First-principles data

We ran ωB97X-D3(BJ) on the transition state of the gas-phase addition Mo((CH3)3CN)2(N(CH3)2)2 + SiH4 → Mo((CH3)3CNH)((CH3)3CN)(N(CH3)2)2(SiH3) (singlet path) and found that its breaking H–Si bond length is 2.24 Å, its Mayer bond order of the breaking H–Si bond is 0.41, its Mo···Si separation in the nascent bond is 3.71 Å, its Mayer bond order of the forming Mo-Si bond is 0.19, its H···N separation in the nascent bond is 1.10 Å and its Mayer bond order of the forming H-N bond is 0.65.